interstitial S at the asymmetric 52.2° grain boundary (3 -4 0)/(2 -11 10) (Σ75) in bcc Mo, site ranked 2 of 93 from the most stable by a learned potential, 0.67 solute atoms per nm² by RPBE (remark: not checked against measurements) -> E_seg relative to the most stable site in bulk Mo (negative if bound) -2.64 eV